The band of the Si-O stretch of OH bonded to Si (the lower in wavenumber of 2 such; one mode per cell) at the reacting site before the step O-H* + O-SiCl3* → (O)2SiCl2* + HCl (earlier: SiCl4 binds at O-H and loses Cl as HCl) on a-SiO2 with 4.1 surface OH sites per nm² (slab model with a cell area of 1.5 nm²) was studied in r²SCAN+rVV10 (remark: not checked against measurements; one small patch, and a learned potential made the glass), where its infrared intensity per cell for polarization perpendicular to the surface equals 5.4 km/mol.
the gas-phase dissociative ionization e⁻ + NbF4(NHtBu) → NbF3(NHtBu) + F⁺ + 2 e⁻ was studied in B2GP-PLYP-D3(BJ)//ωB97X-D3(BJ) (remark: not checked against measurements), where its thermodynamic energy threshold E_thr at 0 K equals 22.65 eV.
Within rev-vdW-DF2, a 6-atom Mn cluster adsorbed on Si(111) whose top Si atoms each carry one CH3 (lowest total energy among the structures sampled, no cluster-surface reaction) (remark: the same calculation in r2SCAN+rVV10 missed its lab check; may include a change of the surface itself; rests on an intact structure that is metastable against reacting with the surface; its magnetic state differs between methods) is found to have a per-atom atomization energy of the supported cluster, to free atoms and the bare surface of 1.54 eV and a dissociation energy into adsorbed 3-atom and 3-atom clusters of 4.59 eV.
Within r²SCAN+rVV10, a surface O atom (bonded to 3 Zn; 2.7 Å below the adsorbate-free surface's top heavy atom) beside intact adsorbed EtSH on fluorinated ZnO(10-10) (wurtzite) with F at 11.9 per nm² (adsorption density 0.75 nm⁻²) (remark: the surface is metastable, as it has a lower form; a bond of the surface opens) is found to have a minimum O–Zn bond length of 1.88 Å and a maximum bond distance r_max(O–Zn) of 1.91 Å.
La on Zr's site next to interstitial H in ZrSiO4 [I41/amd] (charge +1, spin 1/2, about C1 symmetry, nucleus: Si with 4 O at 1.60 to 1.68 Å, 1.68 Å from the atom with the most spin) was studied in DD-PBE0 on HSE06 geometries (remark: this charge is never the stable one; the isotropic part lacks core polarization), where its A_iso(²⁹Si) equals 18.8 MHz and its axial component b of the ²⁹Si hyperfine tensor (A∥ = a + 2b) equals -0.80 MHz.
the reactant complex of the gas-phase abstraction Ru(EtCp)2 + F → Ru(cyclo[C(CH2CH2)CHCHCHCH])(EtCp) + HF (total electron spin 1/2) was studied in ωB97X-D3(BJ), where its C-H bond length (bond that breaks during the reaction) equals 1.10 Å, its Mayer bond order for the carbon–hydrogen bond that undergoes cleavage in the reaction equals 0.96, its fluorine–hydrogen distance for the bond that the reaction forms equals 2.41 Å and its Mayer bond order of the new F–H bond made by the reaction equals 0.03.
MgZnO2 in space group Pmc2₁ doped to 1.3×10²¹ cm⁻³ with Si on the Mg sublattice (6.25% of sites) (ordered alloy phase, periodic dopants in the neutral charge state, undoped r2SCAN lattice vectors, spin-orbit effects omitted) was studied in DFT (r2SCAN) (remark: not checked against measurements), where its ratio of free-electron concentration to dopant concentration equals 2.
An O atom (bonded to C, and to Ga of the surface) of intact adsorbed acetic acid on bare In0.5Ga0.5As(110) surface (adsorption density 0.69 nm⁻²) was studied in r²SCAN ΔSCF on r²SCAN+rVV10 geometries (remark: its lab check passed, but had no case like this; the alloy is an ordered stand-in; less sure, as electrons probably drifted into a level that the hole pulls down), where its O 1s binding energy (referenced to the vacuum level of the adsorbate-free surface, calibrated to one measured line) equals 537.70 eV.
SiH3CH3 adsorbed on Ni-terminated δ-Ni2Si(100) (axes b < a < c) precovered with 22.9 Ni per nm² (periodic surface cell of 1.05 square nanometres) was studied in rev-vdW-DF2 (remark: an adsorbed state may be short-lived; it may split as it lands), where its smallest bond length between Si of the adsorbate and Ni of the surface equals 2.32 Å, its smallest bond length between H of the adsorbate and Ni of the surface equals 1.50 Å, its intra-adsorbate C–H bond length equals 1.10 Å, its intra-adsorbate C–Si bond length equals 1.89 Å and its max. Si-H bond length (adsorbate) equals 1.86 Å.
Within HSE06 at r²SCAN's lattice, silicon-site magnesium adjacent to silicon-site boron (Mg_Si–B_Si) in 4H-SiC [P63mc, No. 186] (4H polytype, charge -1, C1 symmetry, local vibrational mode: the 2nd highest of 3, in a phonon gap) (remark: its lab check passed, but had no case like this; the ground state's spin is unsure) is found to have a harmonic frequency of 700 cm^-1.
Within harmonic transition-state theory on rev-vdW-DF2, the reaction H2* → 2 H* on Al/Sc-terminated Al3Sc(111) precovered with 8.6 CH3 per nm² (1.16 nm² cell) (remark: this method missed its lab check on clean surfaces' barriers) is found to have a log10 of the forward rate constant in s⁻¹ at 200 °C of 4.0, a log10 of the forward rate constant in s⁻¹ at 300 °C of 5.0, a log10 of the forward rate constant in s⁻¹ at 400 °C of 5.7, a lg(k_rev/s⁻¹) at 300 °C, site-normalised, unit coverages of 3.8 and a base-10 logarithm of the reaction probability per incident gas molecule at 300 °C, if not blocked by the layer of -6.4.
Within r²SCAN molecular dynamics, the recoil ejection of S from the surface of surface obtained by adding 13.7 S atoms per nm² to bare Cu(111) (outermost surface S, 4-fold coordinated to Cu, one run after a 7.492 eV kick straight out along the normal, lateral cell area 0.66 nm², 0 K) is found to have an outward z-displacement of S at time 8.14 fs of 0.53 Å, an outward z-displacement of S at time 17.31 fs of 1.07 Å, an outward z-displacement of S at time 26.71 fs of 1.51 Å, an outward z-displacement of S at time 42.14 fs of 2.03 Å, an outward z-displacement of S at time 63.4 fs of 2.55 Å and an outward z-displacement of S at time 88.88 fs of 3.02 Å.